Computed values

intermetallic Ni₃Al [Pm3̄m], Ni randomly substituted for Al, starting from ferromagnetic order, with defects on 23% of aluminum positions, or 5.8 out of 100 sites in the crystal | LDA on PBEsol geometries (remark: any ferromagnetism of this host is weak, and may not be real) | mean absolute local magnetic moment: 0.22 μB | maximum magnitude of the on-site magnetic moment: 0.51 μB
TiSi (titanium silicide) [Pnma], Ti randomly substituted for Si, starting from ferromagnetic order, with defects on 12% of silicon positions, or 6.2 out of 100 sites in the crystal | LDA on PBEsol geometries (remark: relaxed without spin) | mean absolute local magnetic moment: 0.00 μB | maximum magnitude of the on-site magnetic moment: 0.00 μB